First-principles data

r2SCAN predicts that the (10-11) surface of AlB2-type MgB2 in P6/mmm (6.3 Å film) has a N(E) within ~0.2 eV of E$_{F}$ of 0.352 states/eV per atom.
WC gives tetragonal Cs$_{4}$RhO$_{4}$(100) in #87 (film 17.2 angstroms in thickness) (remark: not the ground state; doubtful: it includes the strain energy of another functional's geometry) a surface energy σ of 0.40 J m⁻².
r2SCAN predicts that the neutral Rh vacancy ($\mathrm{V_{Rh}}$) in tetragonal LaZnRhGe$_{2}$ in #119 (supercell size: 25 atoms, reference: pure elements) has a defect formation enthalpy ΔH$_{f}$ of 1.23 eV.
r2SCAN gives a substitutional Zn impurity at the Si site ($\mathrm{Zn_{Si}}$) in orthorhombic HfWSi in #62 (1 in every 8 substituted) a N(E) within ~0.4 eV of E$_{F}$ of 0.301 states/eV per atom.
r2SCAN gives tetragonal BaYBi(100) in #139 (film 9.8 angstroms in thickness) a N(E) within ~0.2 eV of E$_{F}$ of 1.117 states/eV per atom.
HSE06 gives orthorhombic Zr$_{4}$Cr$_{2}$Ti$_{5}$Mn in #38 a mean atomic volume of 17.3 Å³ per atom.
MS-B86bl predicts that the neutral N vacancy ($\mathrm{V_{N}}$) (next to 3 Hf and 3 Zr) in trigonal HfZr$_{2}$TaN$_{4}$ in #156 (supercell size: 32 atoms, reference: pure elements) (remark: doubtful: it includes the strain energy of another functional's geometry) has a defect formation enthalpy ΔH$_{f}$ of 3.10 eV.
r²SCAN+D3(BJ)-ATM predicts that monoclinic SrCuInSe$_{3}$(010) in #11 (film 6.1 angstroms in thickness) has a theoretical smallest direct gap of 1.169 eV.
HSE06 predicts that the neutral Cu vacancy ($\mathrm{V_{Cu}}$) in tetragonal BaYCuNiO$_{5}$ in #99 (supercell size: 36 atoms, reference: pure elements) (remark: doubtful: it includes the strain energy of another functional's geometry) has a defect formation enthalpy ΔH$_{f}$ of -2.01 eV.
PBEsol gives the (100) surface of YIrZn in Cmcm (8.3 Å film) a work function Φ of 3.51 eV.
PBEsol gives a substitutional Ga impurity at the Si site ($\mathrm{Ga_{Si}}$) in Heusler MnCo$_{2}$Si in #225 (1 in every 8 substituted) a N(E) within ~0.4 eV of E$_{F}$ of 0.387 states/eV per atom, an electron spin polarization in an energy window around E$_{F}$ of 69.23 %, a total magnetization of the cell of 39 μ_B and a largest local magnetic moment (spin contribution) of 2.906 μ_B.
r²SCAN+SOC gives rhombohedral Pd$_{3}$AuBi$_{6}$Sb$_{2}$(0001) in #148 (film 11.9 angstroms in thickness) a N(E) within ~0.2 eV of E$_{F}$ of 0.470 states/eV per atom.
mBEEF predicts that a neutral Pt-on-Al antisite defect ($\mathrm{Pt_{Al}}$) (next to 5 Al, 4 Ni and 4 Pt) in tetragonal Co$_{2}$PtNi$_{2}$Al$_{5}$ in #99 (supercell of 40 atoms) has a N(E) within ~0.4 eV of E$_{F}$ of 0.459 states/eV per atom.
BEEF-vdW gives monoclinic Ge$_{4}$SeTe$_{3}$(110) in #13 (film 10.4 angstroms in thickness) (remark: doubtful: the cells may differ in a second way, such as a distortion that only some of them made, so their differences needn't come from the stated change) a VBM depth below vacuum of 4.73 eV.
PBEsol gives cubic YbHg(110) in #221 (film 13.0 angstroms in thickness) (remark: doubtful) a N(E) within ~0.2 eV of E$_{F}$ of 1.987 states/eV per atom.
r2SCAN predicts that a slab model of the (101) surface of TaRu$_{3}$Ge$_{2}$ (thickness ≈ 11 Å, indices referred to the ordered cell, Pd substituted for the outermost Ru) has a work function Φ of 4.76 eV.
LDA predicts that monoclinic Nb$_{2}$Ti$_{3}$C$_{5}$ in #12 has a N(E) within ~0.2 eV of E$_{F}$ of 0.293 states/eV per atom.
PET-MAD-S 1.6 (machine-learned potential) predicts that rhombohedral YHfP$_{2}$ in #166 has a stiffness matrix element C44 of 94.30 GPa, a Poisson's ratio (Voigt–Reuss–Hill average) of 0.242, a longitudinal wave velocity of the polycrystalline aggregate of 5.428 km/s, a transverse wave speed c$_{T}$ in a polycrystalline solid of 3.166 km/s and a θ$_{D}$^el of 384.8 K.
LDA predicts that Co substituting for Ru in NbRu2Al in Fm-3m (1 in 16) (remark: doubtful: it includes the strain energy of another functional's geometry) has a ΔE$_{sub}$ of 0.68 eV.
HSE06 predicts that monoclinic Pd$_{2}$Cu$_{2}$Sn(100) in #12 (film 12.6 angstroms in thickness) (remark: doubtful: it includes the strain energy of another functional's geometry) has a surface energy σ of 1.13 J m⁻².
optB86b-vdW gives orthorhombic HfB(001) in #63 (film 8.0 angstroms in thickness) a N(E) within ~0.2 eV of E$_{F}$ of 0.559 states/eV per atom.
SOGGA gives tetragonal Ru$_{12}$Al$_{2}$Ga in #87 a formation energy of -0.03 eV/atom.
PET-OMAD-S+D3(BJ) (machine-learned potential) gives a substitutional C impurity at the S site ($\mathrm{C_{S}}$) in tetragonal TiS$_{2}$ in #141 (1 in every 16 substituted) a ΔE$_{sub}$ of 4.66 eV.
HSE06 predicts that the neutral Ge vacancy ($\mathrm{V_{Ge}}$) (site 8 of 8) in orthorhombic SnGe$_{2}$ in #25 (supercell of 24 atoms) has a N(E) within ~0.4 eV of E$_{F}$ of 0.193 states/eV per atom.
r2SCAN gives Fe substituting for Mn in YMn2Si2 in I4/mmm (1 in 10) a N(E) within ~0.4 eV of E$_{F}$ of 0.524 states/eV per atom, an electron spin polarization in an energy window around E$_{F}$ of -20.04 %, a total magnetization of the cell of 21.58 μ_B and a largest local magnetic moment (spin contribution) of 2.489 μ_B.
HSE06 gives InNbO4 in C2/c a theoretical E$_{g}$ of 4.15 eV.
HSE06+BSE predicts that monoclinic YbOCl in #12 has an E$_{b}$^exc of the direct-exciton ground state of 0.944 eV and a refractive index at 589 nm including excitonic effects of 2.015.
HSE06 gives the (110) surface of MnGaB in Cmmm (11.1 Å film) a work function Φ of 4.44 eV.
HSE06 predicts that CaRuO3 in P6322 (remark: doubtful: the cells may differ in a second way, such as a distortion that only some of them made, so their differences needn't come from the stated change) has a N(E) within ~0.4 eV of E$_{F}$ of 0.421 states/eV per atom.
mBEEF predicts that a slab model of the (110) surface of ScIrGa$_{2}$ (thickness ≈ 8 Å, indices referred to the ordered cell, Y substituted for the outermost Sc) has a N(E) within ~0.2 eV of E$_{F}$ of 0.557 states/eV per atom.
PBEsol gives Ra2TeF2 in I4/mmm (remark: doubtful) an electron effective mass m* of 0.22 m₀.
rev-vdW-DF2 gives tetragonal ZrCuSi$_{2}$(100) in #129 (film 5.5 angstroms in thickness) a N(E) within ~0.2 eV of E$_{F}$ of 0.537 states/eV per atom.